Pd3Ag4Bi intermetallic in I4/mmm, tetragonal was studied in r²SCAN, where its interband ε2 (0.5 eV) equals 111, its interband ε2 (0.75 eV) equals 51, its interband ε2 (1 eV) equals 31, its interband ε2 (1.25 eV) equals 26, its interband ε2 (1.5 eV) equals 22 and its interband ε2 (2 eV) equals 16. Within r²SCAN, Ti2Pt9Sn intermetallic in P4/mmm, tetragonal is found to have an interband ε2 (0.5 eV) of 33, an interband ε2 (0.75 eV) of 37, an interband ε2 (1 eV) of 51, an interband ε2 (1.25 eV) of 38, an interband ε2 (1.5 eV) of 29 and an interband ε2 (2 eV) of 40. Within r²SCAN, Ti3InO in Pm-3m is found to have an interband ε2 (3 eV) of 12 and an interband ε2 (5 eV) of 8.3. BaSr2CaAu intermetallic in P4/mmm, tetragonal was studied in r²SCAN, where its interband ε2 (3 eV) equals 4.3 and its interband ε2 (5 eV) equals 2.4. Sc4AgAu5 intermetallic in P4/mmm, tetragonal was studied in r²SCAN, where its interband ε2 (3 eV) equals 9.0 and its interband ε2 (5 eV) equals 8.3. Ta2Ni2Ru intermetallic in P4/mbm, tetragonal was studied in r²SCAN, where its interband ε2 (3 eV) equals 25 and its interband ε2 (5 eV) equals 13. Within r²SCAN, Sc2Cu2Ga intermetallic in P4/mbm, tetragonal is found to have an interband ε2 (0.5 eV) of 44, an interband ε2 (0.75 eV) of 35, an interband ε2 (1 eV) of 31, an interband ε2 (1.25 eV) of 25, an interband ε2 (1.5 eV) of 17 and an interband ε2 (2 eV) of 17. Within r²SCAN, the terbium iridium silicide TbIrSi3 in I4mm, tetragonal is found to have an interband ε2 (0.5 eV) of 26, an interband ε2 (0.75 eV) of 27, an interband ε2 (1 eV) of 34, an interband ε2 (1.25 eV) of 24, an interband ε2 (1.5 eV) of 24 and an interband ε2 (2 eV) of 24. Within r²SCAN, CeOsSi in P4/nmm is found to have an interband ε2 (3 eV) of 15 and an interband ε2 (5 eV) of 11. Within r²SCAN, CaIrZn2 intermetallic in Cmcm, orthorhombic is found to have an interband ε2 (0.5 eV) of 52, an interband ε2 (0.75 eV) of 39, an interband ε2 (1 eV) of 33, an interband ε2 (1.25 eV) of 26, an interband ε2 (1.5 eV) of 23 and an interband ε2 (2 eV) of 25. Within r²SCAN, LaAgAuAl2 intermetallic in I-4m2, tetragonal is found to have an interband ε2 (0.5 eV) of 52, an interband ε2 (0.75 eV) of 37, an interband ε2 (1 eV) of 25, an interband ε2 (1.25 eV) of 18, an interband ε2 (1.5 eV) of 15 and an interband ε2 (2 eV) of 12. Within r²SCAN, CaPtGaSn intermetallic in Cmc2_1, orthorhombic is found to have an interband ε2 (3 eV) of 12 and an interband ε2 (5 eV) of 7.8. Ca2Ir2Ge2C in C2/m, monoclinic was studied in r²SCAN, where its interband ε2 (0.5 eV) equals 30, its interband ε2 (0.75 eV) equals 26, its interband ε2 (1 eV) equals 20, its interband ε2 (1.25 eV) equals 18, its interband ε2 (1.5 eV) equals 16 and its interband ε2 (2 eV) equals 13. Within r²SCAN, the zirconium gallium germanide Zr2GaGe3 in Amm2, orthorhombic is found to have an interband ε2 (3 eV) of 23 and an interband ε2 (5 eV) of 13. Within r²SCAN, Si3C in P-4m2, tetragonal is found to have an interband ε2 (0.5 eV) of 7.4, an interband ε2 (0.75 eV) of 3.9, an interband ε2 (1 eV) of 3.0, an interband ε2 (1.25 eV) of 2.8, an interband ε2 (1.5 eV) of 2.8 and an interband ε2 (2 eV) of 2.5. TaVMn4 intermetallic in F-43m, cubic was studied in r²SCAN, where its interband ε2 (0.5 eV) equals 92, its interband ε2 (0.75 eV) equals 75, its interband ε2 (1 eV) equals 57, its interband ε2 (1.25 eV) equals 42, its interband ε2 (1.5 eV) equals 39 and its interband ε2 (2 eV) equals 29. LaPdAuSn intermetallic in P-6m2, hexagonal was studied in r²SCAN, where its interband ε2 (0.5 eV) equals 91, its interband ε2 (0.75 eV) equals 40, its interband ε2 (1 eV) equals 30, its interband ε2 (1.25 eV) equals 17, its interband ε2 (1.5 eV) equals 13 and its interband ε2 (2 eV) equals 12. TaNb2Ga intermetallic in P4/mmm, tetragonal was studied in r²SCAN, where its interband ε2 (3 eV) equals 20 and its interband ε2 (5 eV) equals 14. the barium zinc germanide Ba2ZnGe2 in C2/m, monoclinic was studied in r²SCAN, where its interband ε2 (3 eV) equals 17 and its interband ε2 (5 eV) equals 5.8. ScNbRuRh intermetallic in F-43m, cubic was studied in r²SCAN, where its interband ε2 (0.5 eV) equals 91, its interband ε2 (0.75 eV) equals 48, its interband ε2 (1 eV) equals 35, its interband ε2 (1.25 eV) equals 27, its interband ε2 (1.5 eV) equals 28 and its interband ε2 (2 eV) equals 18. Within r²SCAN, RhPd2PtGe2 in Pmc21 is found to have an interband ε2 (0.5 eV) of 61, an interband ε2 (0.75 eV) of 40, an interband ε2 (1 eV) of 32, an interband ε2 (1.25 eV) of 35, an interband ε2 (1.5 eV) of 28 and an interband ε2 (2 eV) of 20. Within r²SCAN, the calcium zirconium iridium silicide CaZrIr4Si4 in P4/mmm, tetragonal is found to have an interband ε2 (0.5 eV) of 57, an interband ε2 (0.75 eV) of 44, an interband ε2 (1 eV) of 22, an interband ε2 (1.25 eV) of 19, an interband ε2 (1.5 eV) of 19 and an interband ε2 (2 eV) of 15. Mg2PdPt6 intermetallic in P4_2/mnm, tetragonal was studied in r²SCAN, where its interband ε2 (0.5 eV) equals 89, its interband ε2 (0.75 eV) equals 67, its interband ε2 (1 eV) equals 58, its interband ε2 (1.25 eV) equals 51, its interband ε2 (1.5 eV) equals 44 and its interband ε2 (2 eV) equals 31. Within r²SCAN+rVV10, Ag3PdBr6Cl2 in C2/m, monoclinic is found to have an interband ε2 (3 eV) of 2.5 and an interband ε2 (5 eV) of 2.5. Within r²SCAN, the tin tantalum sulfide SnTaS2 in P-6m2, hexagonal is found to have an interband ε2 (0.5 eV) of 16, an interband ε2 (0.75 eV) of 5.9, an interband ε2 (1 eV) of 13, an interband ε2 (1.25 eV) of 10, an interband ε2 (1.5 eV) of 9.0 and an interband ε2 (2 eV) of 9.4. Sc3ZrZn4 in P4/mmm was studied in r²SCAN, where its interband ε2 (0.5 eV) equals 30, its interband ε2 (0.75 eV) equals 12, its interband ε2 (1 eV) equals 14, its interband ε2 (1.25 eV) equals 20, its interband ε2 (1.5 eV) equals 22 and its interband ε2 (2 eV) equals 20. Ca3Pd2Ag7 intermetallic in R-3m, rhombohedral was studied in r²SCAN, where its interband ε2 (3 eV) equals 6.2 and its interband ε2 (5 eV) equals 3.7. Ti4IrN2 in Cmcm was studied in r²SCAN, where its interband ε2 (3 eV) equals 15 and its interband ε2 (5 eV) equals 10. Within r²SCAN, Ti2RhGa intermetallic in P4/mmm, tetragonal is found to have an interband ε2 (3 eV) of 13 and an interband ε2 (5 eV) of 11. Ba2Ni3As4 in Fmmm was studied in r²SCAN, where its interband ε2 (0.5 eV) equals 4.2, its interband ε2 (0.75 eV) equals 2.2, its interband ε2 (1 eV) equals 2.4, its interband ε2 (1.25 eV) equals 3.9, its interband ε2 (1.5 eV) equals 8.7 and its interband ε2 (2 eV) equals 13. Within r²SCAN, the yttrium rhodium antimonide Y2Rh3Sb in P6_3/mmc, hexagonal is found to have an interband ε2 (3 eV) of 14 and an interband ε2 (5 eV) of 8.3. Within r²SCAN, Pd14AgSn intermetallic in P4/mmm, tetragonal is found to have an interband ε2 (3 eV) of 9.6 and an interband ε2 (5 eV) of 5.1.